Calculated properties

MgZn2Se3 in P3m1, #156, Cd_Zn defect (site 2 of 2), 1 in 8 by DFT (LDA) => theoretical maximum gap around the Fermi energy 1.210 eV, theoretical HOMO-LUMO gap 1.210 eV